First-principles data

r2SCAN gives ThMn₂Ge₂ [I4/mmm, tetragonal] a magnetic moment per atom of 0.0 μ_B/atom.
HSE06+D3 predicts that PbTi₂O₆ [P4₂/mnm, tetragonal] has a magnetic moment per atom of 0.0 μ_B/atom.
r²SCAN+rVV10 predicts that PbBiVO₅ [C2/m, monoclinic] has a magnetic moment per atom of 0.0 μ_B/atom.
r2SCAN predicts that YCuAs2 [P4/nmm] has a magnetic moment per atom of 0.0 μ_B/atom.
r2SCAN predicts that CsKGeO₃ [C2/m, monoclinic] has a magnetic moment per atom of 0.0 μ_B/atom.
r²SCAN+rVV10 predicts that LiCu [Pm3̄m, cubic] has a magnetic moment per atom of 0.0 μ_B/atom.
r2SCAN gives CaLa2H8 [P-3m1] a magnetic moment per atom of 0.0 μ_B/atom.
r²SCAN+rVV10 predicts that CaAl2Si2 [P-3m1] has a magnetic moment per atom of 0.0 μ_B/atom.